Computed values

According to r²SCAN, an O atom (bonded to 1 In and 2 Ga; 2.31 Å from the defect) at an O vacancy holding one H (charge -1; as H on metal; the missing O was bonded to 1 In and 2 Ga; nearest metals Ga at 1.9 Å, In at 2.0 Å, Ga at 2.5 Å, Zn at 2.7 Å and In at 3.1 Å) in amorphous In-Ga-Zn oxide (In:Ga:Zn = 1:2:1) (remark: not checked against measurements; a learned potential made the glass; metals trap two of the electrons, and in HSE06 such forms are almost never as stable as charge +1; includes a lasting rearrangement of the glass; without the cell's charged background, about 0.2 eV higher per unit of positive charge; with the core hole its sign may differ) has an initial-state O 1s binding-energy shift (relative to its element's mean in the defect-free film) of 0.13 eV and an initial-state O 1s binding-energy shift (relative to the same atom without the defect) of 0.05 eV.

According to r²SCAN, an O atom (bonded to 3 In and 1 Ga; 3.47 Å from the defect) at an O vacancy holding one H (charge -1; as H on metal; the missing O was bonded to 4 In; nearest metals In at 1.7 Å, In at 2.3 Å, In at 2.4 Å, In at 2.7 Å and In at 3.2 Å) in a-InGaO (In:Ga = 3:1) (remark: not checked against measurements; a learned potential made the glass; it may ionize in a larger cell; metals trap two of the electrons, and in HSE06 such forms are almost never as stable as charge +1; without the cell's charged background, about 0.2 eV higher per unit of positive charge; with the core hole its sign may differ) has an initial-state O 1s binding-energy shift (relative to its element's mean in the defect-free film) of 0.26 eV and an initial-state O 1s binding-energy shift (relative to the same atom without the defect) of 0.21 eV.

According to r²SCAN, an O atom (bonded to 1 In and 3 Zn; 3.43 Å from the defect) at an O vacancy holding one H (charge +1; as H on metal; the missing O was bonded to 3 In and 1 Zn; nearest metals In at 2.1 Å, Zn at 2.4 Å, In at 2.6 Å, In at 2.7 Å and In at 3.0 Å) in a-InZnO (In:Zn = 2:1) (remark: not checked against measurements; a learned potential made the glass; includes a lasting rearrangement of the glass; without the cell's charged background, about 0.2 eV higher per unit of positive charge; with the core hole its sign may differ) has an initial-state O 1s binding-energy shift (relative to its element's mean in the defect-free film) of 0.17 eV and an initial-state O 1s binding-energy shift (relative to the same atom without the defect) of 0.16 eV.

At the r²SCAN level, an O atom (bonded to 4 Zn; to 1 In and 3 Zn without the defect; 3.32 Å from the defect) at an O vacancy with one H 3.9 Å away (charge -1; as H on metal; the missing O was bonded to 1 In and 3 Zn; the metals nearest to the vacant site are In at 1.7 Å, Zn at 1.8 Å, In at 2.4 Å, In at 2.5 Å and Zn at 3.2 Å) in a-InZnO (In:Zn = 1:2) (remark: not checked against measurements; a learned potential made the glass; it may ionize in a larger cell; metals trap two of the electrons, and in HSE06 such forms are almost never as stable as charge +1; includes a lasting rearrangement of the glass; without the cell's charged background, about 0.2 eV higher per unit of positive charge; with the core hole its sign may differ) shows an initial-state O 1s binding-energy shift (relative to its element's mean in the defect-free film) of -0.10 eV and an initial-state O 1s binding-energy shift (relative to the same atom without the defect) of 0.15 eV.

According to r²SCAN, an O atom (bonded to 1 In and 2 Ga; 2.94 Å from the defect) at an O vacancy (charge +2; the missing O was bonded to 1 In and 2 Ga; nearest metals Ga at 2.2 Å, Ga at 2.4 Å, Ga at 2.8 Å, Ga at 2.8 Å and In at 2.9 Å) in a-InGaO (In:Ga = 1:5) (remark: not checked against measurements; a learned potential made the glass; without the cell's charged background, about 0.2 eV higher per unit of positive charge; with the core hole its sign may differ) has an initial-state O 1s binding-energy shift (relative to its element's mean in the defect-free film) of 0.64 eV and an initial-state O 1s binding-energy shift (relative to the same atom without the defect) of 0.35 eV.

According to r²SCAN, an O atom (bonded to 1 In, 1 Ga and 1 Zn; 3.24 Å from the defect) at an O vacancy (charge 0; the missing O was bonded to 1 Ga and 3 Zn; nearest metals Ga at 1.6 Å, Zn at 1.7 Å, Zn at 1.9 Å, Zn at 2.4 Å and Zn at 3.4 Å) in a-In–Ga–Zn–O with cation ratio In:Ga:Zn = 2:1:3 (remark: not checked against measurements; a learned potential made the glass; with the core hole its sign may differ) has an initial-state O 1s binding-energy shift (relative to its element's mean in the defect-free film) of 0.01 eV and an initial-state O 1s binding-energy shift (relative to the same atom without the defect) of -0.09 eV.

According to r²SCAN, an O atom (bonded to 2 Ga and 1 Zn; 3.67 Å from the defect) at interstitial H (charge -1; as a hydroxyl; nearest metals Zn at 2.3 Å, Zn at 2.5 Å, Zn at 2.6 Å, Zn at 2.6 Å and Ga at 2.8 Å) in a-GaZnO (Ga:Zn = 1:1) (remark: not checked against measurements; a learned potential made the glass; metals trap two of the electrons; without the cell's charged background, about 0.2 eV higher per unit of positive charge; with the core hole its sign may differ) has an initial-state O 1s binding-energy shift (relative to its element's mean in the defect-free film) of 0.32 eV and an initial-state O 1s binding-energy shift (relative to the same atom without the defect) of 0.03 eV.

According to r²SCAN, an O atom (bonded to 2 Ga and 2 Zn; 3.08 Å from the defect) at an O vacancy with one H 3.6 Å away (charge -1; as H on metal; the missing O was bonded to 2 Ga and 1 Zn; the metals nearest to the vacant site are Ga at 1.5 Å, Ga at 1.6 Å, Zn at 2.1 Å, Ga at 3.2 Å and Ga at 3.2 Å) in amorphous Ga-Zn oxide (Ga:Zn = 2:1) (remark: not checked against measurements; a learned potential made the glass; metals trap two of the electrons; includes a lasting rearrangement of the glass; without the cell's charged background, about 0.2 eV higher per unit of positive charge; with the core hole its sign may differ) has an initial-state O 1s binding-energy shift (relative to its element's mean in the defect-free film) of 0.76 eV and an initial-state O 1s binding-energy shift (relative to the same atom without the defect) of -0.26 eV.

According to r²SCAN, an O atom (bonded to 1 Ga and 3 Zn; 3.93 Å from the defect) at interstitial H (charge -1; as a hydroxyl; nearest metals Zn at 2.3 Å, Zn at 2.3 Å, Zn at 2.4 Å, Zn at 2.4 Å and Zn at 2.5 Å) in a-GaZnO (Ga:Zn = 1:5) (remark: not checked against measurements; a learned potential made the glass; it may ionize in a larger cell; metals trap two of the electrons, and in HSE06 such forms are almost never as stable as charge +1; includes a lasting rearrangement of the glass; without the cell's charged background, about 0.2 eV higher per unit of positive charge; with the core hole its sign may differ) has an initial-state O 1s binding-energy shift (relative to its element's mean in the defect-free film) of -0.05 eV and an initial-state O 1s binding-energy shift (relative to the same atom without the defect) of -0.10 eV.

At the r²SCAN level, an O atom (bonded to 2 Ga and 1 Zn; 2.83 Å from the defect) at an O vacancy (charge 0; the missing O was bonded to 2 Ga and 1 Zn; nearest metals Ga at 1.5 Å, Ga at 1.6 Å, Zn at 2.2 Å, Zn at 3.6 Å and Zn at 3.6 Å) in a-In–Ga–Zn–O with cation ratio In:Ga:Zn = 1:4:1 (remark: not checked against measurements; a learned potential made the glass; with the core hole its sign may differ) shows an initial-state O 1s binding-energy shift (relative to its element's mean in the defect-free film) of -0.09 eV and an initial-state O 1s binding-energy shift (relative to the same atom without the defect) of -0.10 eV.

At the r²SCAN level, an O atom (bonded to 1 In, 1 Ga and 1 Zn; 3.51 Å from the defect) at an O vacancy (charge 0; the missing O was bonded to 1 In, 1 Ga and 1 Zn; nearest metals Zn at 1.5 Å, In at 1.6 Å, Ga at 2.6 Å, Ga at 3.3 Å and In at 3.7 Å) in amorphous InGaZnO4 cooled from the melt at 3 K/ps (remark: not checked against measurements; a learned potential made the glass; with the core hole its sign may differ) shows an initial-state O 1s binding-energy shift (relative to its element's mean in the defect-free film) of 0.03 eV and an initial-state O 1s binding-energy shift (relative to the same atom without the defect) of -0.16 eV.

According to r²SCAN, an O atom (bonded to 4 In; 3.20 Å from the defect) at interstitial H (charge -1; as a hydroxyl; nearest metals In at 2.5 Å, In at 2.6 Å, In at 2.8 Å, In at 2.8 Å and In at 3.0 Å) in amorphous In2O3 (remark: not checked against measurements; a learned potential made the glass; it may ionize in a larger cell; metals trap two of the electrons, and in HSE06 such forms are almost never as stable as charge +1; includes a lasting rearrangement of the glass; without the cell's charged background, about 0.2 eV higher per unit of positive charge; with the core hole its sign may differ) has an initial-state O 1s binding-energy shift (relative to its element's mean in the defect-free film) of 0.24 eV and an initial-state O 1s binding-energy shift (relative to the same atom without the defect) of 0.06 eV.

According to r²SCAN, an O atom (bonded to 2 In and 2 Zn; 3.41 Å from the defect) at an O vacancy (charge +2; the missing O was bonded to 2 In and 2 Zn; nearest metals Zn at 1.8 Å, Zn at 2.0 Å, In at 2.4 Å, In at 2.4 Å and Ga at 3.1 Å) in amorphous In-Ga-Zn oxide (In:Ga:Zn = 5:1:3) (remark: not checked against measurements; a learned potential made the glass; includes a lasting rearrangement of the glass; without the cell's charged background, about 0.2 eV higher per unit of positive charge; with the core hole its sign may differ) has an initial-state O 1s binding-energy shift (relative to its element's mean in the defect-free film) of -0.10 eV and an initial-state O 1s binding-energy shift (relative to the same atom without the defect) of -0.01 eV.

At the r²SCAN level, an O atom (bonded to 1 In, 1 Ga and 1 Zn; 3.82 Å from the defect) at interstitial H (charge +1; as a hydroxyl; nearest metals In at 2.4 Å, In at 2.6 Å, Ga at 3.0 Å, In at 3.1 Å and In at 3.3 Å) in amorphous In-Ga-Zn oxide (In:Ga:Zn = 3:2:1) (remark: not checked against measurements; a learned potential made the glass; without the cell's charged background, about 0.2 eV higher per unit of positive charge; with the core hole its sign may differ) shows an initial-state O 1s binding-energy shift (relative to its element's mean in the defect-free film) of 0.02 eV and an initial-state O 1s binding-energy shift (relative to the same atom without the defect) of 0.02 eV.

At the r²SCAN level, an O atom (neighbours In at 2.12 Å (which has 5 O), In at 2.16 Å (5 O), In at 2.20 Å (6 O), In at 2.24 Å (5 O); 2.73 Å from the defect) at an O vacancy holding one H (charge -1; as H on metal; the missing O was bonded to 4 In; nearest metals In at 2.1 Å, In at 2.1 Å, In at 2.5 Å, In at 2.6 Å and In at 2.8 Å) in a-In–Ga–Zn–O with cation ratio In:Ga:Zn = 3:1:1 (remark: not checked against measurements; a learned potential made the glass; it may ionize in a larger cell; metals trap two of the electrons, and in HSE06 such forms are almost never as stable as charge +1; without the cell's charged background, about 0.2 eV higher per unit of positive charge; with the core hole its sign may differ) shows an initial-state O 1s binding-energy shift (relative to its element's mean in the defect-free film) of -0.34 eV and an initial-state O 1s binding-energy shift (relative to the same atom without the defect) of -0.31 eV.

At the r²SCAN level, an O atom (bonded to 1 Ga and 3 Zn; 2.58 Å from the defect) at an O vacancy with one H 3.9 Å away (charge -1; as H on metal; the missing O was bonded to 4 Zn; the metals nearest to the vacant site are Zn at 1.6 Å, Zn at 1.8 Å, Zn at 1.9 Å, Zn at 2.1 Å and Zn at 2.9 Å) in a-GaZnO (Ga:Zn = 1:2) (remark: not checked against measurements; a learned potential made the glass; it may ionize in a larger cell; metals trap two of the electrons, and in HSE06 such forms are almost never as stable as charge +1; without the cell's charged background, about 0.2 eV higher per unit of positive charge; with the core hole its sign may differ) shows an initial-state O 1s binding-energy shift (relative to its element's mean in the defect-free film) of -0.20 eV and an initial-state O 1s binding-energy shift (relative to the same atom without the defect) of -0.21 eV.

At the r²SCAN level, an O atom (bonded to 1 Ga and 3 Zn; to 1 Ga and 2 Zn without the defect; 2.44 Å from the defect) at an O vacancy with one H 2.4 Å away (charge -1; as H on metal; the missing O was bonded to 1 In, 1 Ga and 2 Zn; the metals nearest to the vacant site are Zn at 1.5 Å, Zn at 1.6 Å, In at 2.0 Å, Ga at 3.0 Å and Ga at 3.6 Å) in amorphous In-Ga-Zn oxide (In:Ga:Zn = 1:1:2) (remark: not checked against measurements; a learned potential made the glass; it may ionize in a larger cell; metals trap two of the electrons, and in HSE06 such forms are almost never as stable as charge +1; includes a lasting rearrangement of the glass; without the cell's charged background, about 0.2 eV higher per unit of positive charge; with the core hole its sign may differ) shows an initial-state O 1s binding-energy shift (relative to its element's mean in the defect-free film) of -0.04 eV and an initial-state O 1s binding-energy shift (relative to the same atom without the defect) of -0.22 eV.

According to r²SCAN, an O atom (bonded to 2 Ga and 1 Zn; 3.27 Å from the defect) at an O vacancy holding two H (charge +2; as one H on metal and a hydroxyl; the missing O was bonded to 3 Ga; nearest metals Ga at 1.8 Å, Ga at 1.8 Å, Ga at 2.5 Å, Ga at 3.3 Å and Ga at 3.4 Å) in a-GaZnO (Ga:Zn = 5:1) (remark: not checked against measurements; a learned potential made the glass; without the cell's charged background, about 0.2 eV higher per unit of positive charge; with the core hole its sign may differ) has an initial-state O 1s binding-energy shift (relative to its element's mean in the defect-free film) of -0.28 eV and an initial-state O 1s binding-energy shift (relative to the same atom without the defect) of 0.18 eV.

According to r²SCAN, an O atom (bonded to 2 In, 1 Ga and 1 Zn; 3.73 Å from the defect) at interstitial H (charge -1; as a hydroxyl; nearest metals Zn at 2.6 Å, Zn at 2.7 Å, In at 2.7 Å, Ga at 3.0 Å and Zn at 3.2 Å) in a-In–Ga–Zn–O with cation ratio In:Ga:Zn = 2:1:2 (remark: not checked against measurements; a learned potential made the glass; it may ionize in a larger cell; metals trap two of the electrons, and in HSE06 such forms are almost never as stable as charge +1; includes a lasting rearrangement of the glass; without the cell's charged background, about 0.2 eV higher per unit of positive charge; with the core hole its sign may differ) has an initial-state O 1s binding-energy shift (relative to its element's mean in the defect-free film) of 0.02 eV and an initial-state O 1s binding-energy shift (relative to the same atom without the defect) of -0.03 eV.

According to r²SCAN, an O atom (bonded to 1 In, 1 Ga and 2 Zn; 3.36 Å from the defect) at interstitial H (charge +1; as a hydroxyl; nearest metals In at 2.7 Å, Zn at 2.9 Å, In at 3.0 Å, Zn at 3.0 Å and In at 3.0 Å) in a-In–Ga–Zn–O with cation ratio In:Ga:Zn = 2:2:1 (remark: not checked against measurements; a learned potential made the glass; includes a lasting rearrangement of the glass; without the cell's charged background, about 0.2 eV higher per unit of positive charge; with the core hole its sign may differ) has an initial-state O 1s binding-energy shift (relative to its element's mean in the defect-free film) of 0.64 eV and an initial-state O 1s binding-energy shift (relative to the same atom without the defect) of 0.13 eV.

According to r²SCAN, an O atom (of a hydroxyl; neighbours Zn at 2.01 Å (which has 4 O), Zn at 2.01 Å (4 O), Ga at 2.03 Å (5 O); H at 0.997 Å; 1.0 Å from the defect) at interstitial H (charge +1; as a hydroxyl; nearest metals Zn at 2.3 Å, Zn at 2.4 Å, Ga at 2.5 Å, Zn at 2.6 Å and Ga at 2.7 Å) in a-In–Ga–Zn–O with cation ratio In:Ga:Zn = 1:3:6 (remark: not checked against measurements; a learned potential made the glass; without the cell's charged background, about 0.2 eV higher per unit of positive charge; with the core hole its sign may differ) has an initial-state O 1s binding-energy shift (relative to its element's mean in the defect-free film) of 0.40 eV and an initial-state O 1s binding-energy shift (relative to the same atom without the defect) of 0.91 eV.

According to r²SCAN, an O atom (bonded to 3 In and 1 Zn; 3.92 Å from the defect) at interstitial H (charge -1; as a hydroxyl; nearest metals In at 2.6 Å, In at 2.6 Å, In at 2.6 Å, Ga at 2.7 Å and Zn at 2.9 Å) in a-In–Ga–Zn–O with cation ratio In:Ga:Zn = 5:1:6 (remark: not checked against measurements; a learned potential made the glass; it may ionize in a larger cell; metals trap two of the electrons, and in HSE06 such forms are almost never as stable as charge +1; includes a lasting rearrangement of the glass; without the cell's charged background, about 0.2 eV higher per unit of positive charge; with the core hole its sign may differ) has an initial-state O 1s binding-energy shift (relative to its element's mean in the defect-free film) of -0.48 eV and an initial-state O 1s binding-energy shift (relative to the same atom without the defect) of -0.16 eV.

According to r²SCAN, an O atom (bonded to 2 In and 1 Ga; 2.79 Å from the defect) at an O vacancy (charge 0; the missing O was bonded to 2 Ga and 1 Zn; nearest metals Ga at 1.5 Å, Zn at 1.8 Å, In at 2.5 Å, Ga at 3.0 Å and Zn at 3.2 Å) in amorphous In-Ga-Zn oxide (In:Ga:Zn = 2:3:1) (remark: not checked against measurements; a learned potential made the glass; with the core hole its sign may differ) has an initial-state O 1s binding-energy shift (relative to its element's mean in the defect-free film) of 0.03 eV and an initial-state O 1s binding-energy shift (relative to the same atom without the defect) of -0.26 eV.

According to r²SCAN, an O atom (bonded to 1 Ga and 2 Zn; 3.01 Å from the defect) at interstitial H (charge +1; as a hydroxyl; nearest metals Zn at 2.4 Å, In at 2.5 Å, Zn at 2.6 Å, Ga at 2.8 Å and Zn at 3.5 Å) in a-In–Ga–Zn–O with cation ratio In:Ga:Zn = 1:3:2 (remark: not checked against measurements; a learned potential made the glass; without the cell's charged background, about 0.2 eV higher per unit of positive charge; with the core hole its sign may differ) has an initial-state O 1s binding-energy shift (relative to its element's mean in the defect-free film) of -0.10 eV and an initial-state O 1s binding-energy shift (relative to the same atom without the defect) of 0.17 eV.